DFT results

ordered Hf<sub>0.25</sub>Zr<sub>0.5</sub>Ti<sub>0.25</sub>N [#25], (001) biaxial strain, ε<sub>∥</sub> = +2%, ε<sub>⊥</sub> = 0
functional: DFT (PBE)
remark: doubtful: the k-mesh, or the interpolation on it, may be too coarse
DOS within ~0.2 eV of E<sub>F</sub>: 0.316 states/eV per atom